First-principles data

| Compound | Space group | Case | Method | Volume [A^3/atom] |
|---|---|---|---|---|
| Xe | Im-3m | - | DFT-LDA | 51.2 |
| TaCr4Al3 | P4/mmm | - | r2SCAN meta-GGA | 14.3 |
| LuAgO2 | P6_3/mmc | - | PET-MAD-S 1.6 (machine-learned potential) | 15.6 |
| Nb5Ru | P4/mmm | +1% biaxial strain in the (001) plane | GGA-PBEsol | 16.9 |